DFT results

crystal, case, theory, remark, ionisation energy (mean of both faces) [eV], electron affinity (mean of both faces) [eV], calculated band gap (counting any surface states) [eV]
"free-standing ZrO2 slab (parent phase: tetragonal P42/nmc, orientation: (112), cation layers: 10)", "orientation given in the axes of a 3.6 × 3.6 × 5.2 Å cell, both faces clean", r2SCAN+rVV10, not checked against measurements; the k-mesh can miss a band edge, 6.33, 2.37, 3.96